Simulation summary

1. La5Ir2Sb in Fmmm: r2SCAN electronic density of states near the Fermi level (within about 0.4 eV) 0.861 states/eV per atom
2. bixbyite In2O3, Bi on the In site (site 1 of 2), 1 of 16 replaced: PBEsol ΔE_sub 1.37 eV
3. rhombohedral MgCd5S6 in R3, neutral Cd self-interstitial, 24 atoms per supercell, pure elements as reference: HSE06 (remark: doubtful: it includes the strain energy of another functional's geometry) defect formation energy 2.76 eV
4. orthorhombic Ti3Nb3Rh4Cu4Al2 in Fmm2: LDA calculated E_gap 0.00 eV
5. (110)-oriented tetragonal MgSc3Fe2 surface in P4/mmm, film thickness 11.0 Å: PBEsol magnetic moment per atom 0.26 μB per atom
6. LiNbO3-type ZnTiO3, Pb on the Ti site, 1 of 8 replaced: rev-vdW-DF2 (remark: doubtful: it includes the strain energy of another functional's geometry) ΔE_sub 7.30 eV
7. rhombohedral CdAt2 in R-3m: r2SCAN+D3(BJ) E_f -0.79 eV/atom
8. rhombohedral MgHfO3 in R-3, neutral Hf vacancy, 40 atoms/cell: r2SCAN average nearest-neighbor outward relaxation at the defect site 0.239 Å, largest displacement magnitude among host-lattice atoms 0.299 Å
9. monoclinic Sn2Ge4SeTe5 in Pm, neutral Sn self-interstitial, 48 atoms per supercell, pure elements as reference: r2SCAN (remark: doubtful) defect formation energy 0.88 eV
10. (11-20)-oriented rhombohedral KGdS2 surface in R-3m, film thickness 4.0 Å: r2SCAN ionization potential 5.32 eV
11. Ga5NPAs3 in Imm2, S substituting for N, 1 in 5: HSE06 calculated width of the largest electronic gap close to EF 0.906 eV, calculated energy gap between occupied and unoccupied states 0.000 eV
12. (001)-oriented orthorhombic WPt2 surface in Cmcm, film thickness 9.0 Å: r2SCAN+SOC E_surf 2.15 J m-2
13. trigonal Ta3W3C2N4 in P3m1, vanadium on the W site (site 2 of 3), 8.33% V doping: rev-vdW-DF2 electronic density of states near the Fermi level (within about 0.4 eV) 0.160 states/eV per atom
14. Ti4Cu3Al in P4mm, neutral Ti vacancy (site 4 of 4), 32-atom cell, from the pure elements: r2SCAN+D3(BJ)-ATM defect formation energy 2.89 eV
15. (110)-oriented monoclinic Ba4SbBr5 surface in C2/m, film thickness 4.7 Å: HSE06 average nearest-neighbor distance 3.231 Å, slab thickness d between the centres of the outermost atoms 3.537 Å, min. internuclear distance 3.196 Å
16. orthorhombic RhCu5 in Cmmm: r2SCAN unit cell dimension a 3.693 Å, b-axis length 10.68 Å, cell length c 3.623 Å, density 9.780 g/cm3, average nearest-neighbor distance 2.519 Å, min. internuclear distance 2.498 Å